compound & system & theory & remark & result \\
\hline
hcp Ru(0001) on both sides of 7 Cl atoms per nm² & bottom layer named first, in-plane close-packed directions parallel & PBEsol + Landauer transport & the same calculation in r2SCAN missed its lab check on sharp joins of pure metals; an idealized interface & AR 0.895 fΩ m²; average reflection probability R 60.2 %; Landauer conductance per unit cross-sectional area 0.6724 ×10¹⁵ S/m² \\
Zr-doped m-HfO2 (P21/c), 75 cat% Zr & fully relaxed Zr24Hf8O64 supercell, one special quasi-random structure & r2SCAN+rVV10 & - & mean BEC of Zr 5.28 e; mean BEC of Hf 5.21 e; mean BEC of O -2.63 e \\
planar-constrained hexagonal h-AlN with 4.17% of the cations replaced by Yb & fully relaxed Al46Yb2N48 supercell, one special quasi-random structure & r2SCAN & not checked against measurements & a-axis lattice constant 3.320 Å; cell length c 4.186 Å \\
gaseous TaCl4(SMe) & name: tetrachloro(methanethiolato)tantalum & ωB97X-D3(BJ) & - & zero-point energy 1.236 eV \\
non-crystalline InGaZnO4 & H atom (of a hydroxyl; nearest O at 1.013 and 1.51 Å; its O has Ga at 1.89 Å (which has 5 O), In at 2.08 Å (5 O)) at interstitial H (charge +1; as a hydroxyl; nearest metals Ga at 2.5 Å, In at 2.6 Å, In at 2.7 Å, In at 2.9 Å and Ga at 2.9 Å) & HSE06 on r2SCAN geometries & such values missed their lab check, which had only other elements; a learned potential made the glass; includes a lasting rearrangement of the glass & ²H QCC (C_Q) 0.160 MHz; EFG tensor asymmetry 0.07 \\
reaction GeF(OH)3(g) + e⁻ → Ge(OH)3⁻(g) + F(g) & - & r2SCAN-D4//ωB97X-D3(BJ) & not checked against measurements & thermodynamic energy threshold E_thr at 0 K 3.00 eV \\
W(110) (clean surface) & HfCl4 adsorbed on a full inhibitor layer of 1,3-diisopropylimidazol-2-ylidene (bound by IiPr → C9H15N2* + ½ H2; 1.3 per nm²), less one molecule per cell,, 1.48 nm² slab cell, gas phase at 10 Pa & transition-state theory on r2SCAN+rVV10 & not checked against measurements; with estimated vibrations & log10(equilibrium coverage) of the molecularly adsorbed species at 250 °C, as a fraction of sites and with reactions neglected 0.0 \\
fluorinated α-Al2O3(0001) with 15.3 F/nm² & reaction Al(HCOO)2* + F* + HCOOH(g) → Al(HCOO)3* + HF(g) at a top Al atom (originally bonded to 3 O and 3 F), in-plane supercell area: 1.37 nm2 & HSE06-D3(BJ)//r2SCAN+rVV10 & not checked against measurements & ΔE of ligand uptake 0.35 eV \\
an isolated pair of neutral N and Ru atoms & lowest electronic state found, spin-unrestricted & scalar-relativistic LDA & unlike r2SCAN's & number of spin-up minus spin-down electrons with the atoms 0.15 Å apart 1 \\
α-cristobalite SiO2(101) slab with single (Q3) silanols at a coverage of 4.9 nm⁻² & C atom (in C6H19AlN3; bonded to 3 H and N; C-N 1.48 Å; one of 2 alike) of reacted Al(NMe2)3 (turned into C6H19AlN3 (with H from the slab, on O)), at a coverage of 0.61/nm² & HSE06 ΔSCF on r2SCAN+rVV10 geometries & not checked against measurements; other products may be lower & Eb(C 1s) − Eb(1s of C bonded to 3 H and N in gaseous Al(NMe2)3) 0.82 eV \\
otherwise H-covered Si(110) & reaction GeH4(g) → GeH3* + H* (dissociative adsorption) at two bonded surface atoms (bare Si and bare Si), 1.25 nm² cell & HSE06-D3(BJ)//r2SCAN+rVV10 with a ωB97M-V cluster correction & r2SCAN+rVV10 missed its lab check on barriers & Ea from the adsorbed state 0.55 eV; transition state energy with respect to the isolated reactants 0.13 eV; barrier for the reverse reaction 2.66 eV; ΔE‡_overall, largest rise from any state to a subsequent one 0.55 eV \\
hydroxylated m-ZrO2(-111) with 4.5 bridging OH/nm² & reaction C3H9OSi* + H2 → C3H10OSi + H* at a full inhibitor layer of (dimethylamino)trimethylsilane (bound by SiMe3(NMe2) + H* → SiC3H9* + C2H7N; 3.0 per nm²), 1.33 nm² slab cell, gas phase at 10 Pa & transition-state theory on ωB97M-V//r2SCAN+rVV10 & r2SCAN+rVV10 missed its lab check on layers' densities and losses; a higher saddle may lie on the way; a lower path may exist & log10 of the site-normalized net reaction rate in s⁻¹ at 150 °C, with competing channels neglected -17.0; log10 of the site-normalized net reaction rate in s⁻¹ at 250 °C, with competing channels neglected -12.1; log10 of the site-normalized net reaction rate in s⁻¹ at 350 °C, with competing channels neglected -8.9; log10 of the site-normalized net reaction rate in s⁻¹ at 450 °C, with competing channels neglected -6.6 \\
glassy HfSiO4 & one N2 molecule, bottleneck of one simulation cell, ring of 3 Hf + 4 Si + 7 O, centred 1.52 Å from the closest atom of the pristine glass, closest contact N···Hf 2.27 Å & PBE0-D3(BJ) on r2SCAN+rVV10 geometries & not checked against measurements; a learned potential made the glass & ETS − E_gas for permeation (TS: highest point of the easiest path through the glass, gas: free-gas reference state) 2.05 eV; bottleneck energy of the easiest diffusion path through the glass, relative to the most stable site 2.36 eV \\
amorphous Si3N4 with 4.3 NH2 and 4.3 NH per nm² & reaction [C4H11O3Si]* + Mo(CO)6 → [C4H11O3Si]Mo(CO)5* + CO at a full inhibitor layer of butyltrihydroxysilane (bound by Si(nBu)(OH)3 + NH2* → SiC4H11O3* + NH3; 3.4 per nm²), less one molecule per cell,, 1.16 nm² cell & HSE06-D3(BJ)//r2SCAN+rVV10 & not checked against measurements; its edge-sharing tetrahedra may be unusually reactive; one patch of a glass that a learned potential made; the reference layer relaxed to a lower form; the slab has a lower form & reaction energy from the separated reactants to the adsorbed products 0.10 eV \\
the gas-phase dissociative ionization e⁻ + CH2FCHF → C2H3F + F⁺ + 2 e⁻ & parent molecule: 1,2-difluoroethyl radical & B2GP-PLYP-D3(BJ)//ωB97X-D3(BJ) & not checked against measurements & thermodynamic energy threshold E_thr at 0 K 19.30 eV \\
reactant complex of the gas-phase ligand exchange IrCp(CO)2 + AlCl3 → IrCl(CO)2 + AlCpCl2 & multiplicity = 1 & ωB97X-D3(BJ) & - & distance between the Ir and C atoms whose bond is broken in the reaction 2.22 Å; MBO of the Ir–C bond that breaks in the reaction 1.92; distance between the Al and Cl atoms whose bond is broken in the reaction 2.13 Å; MBO of the Al–Cl bond that breaks in the reaction 1.08; Ir-Cl bond distance (bond that forms during the reaction) 3.71 Å; Mayer bond order of the new Ir–Cl bond made by the reaction 0.02 \\